{"formula": "α-cristobalite SiO2(101) with 4.9 single silanols per nm²", "case": "V atom (in Cl2HOV; bonded to O and 2 Cl, and to 2 O of the surface) of the adsorbed product of the step O-VCl3* + H2O + H2O → O-VCl2(OH)* + HCl + H2O (earlier: VCl4 binds at O-H and loses Cl as HCl), coverage 0.61 per nm²", "xc": "PBEsol ΔSCF on r2SCAN+rVV10 geometries", "remark": "not checked against measurements; the product may have lower forms; less sure, as electrons probably drifted into a level that the hole pulls down; about the mean of a spin-split line; less sure for a transition metal in a compound", "core-level V 2p3/2 binding-energy shift (relative to V bonded to O and 3 Cl in gaseous VOCl3) [eV]": -1.67}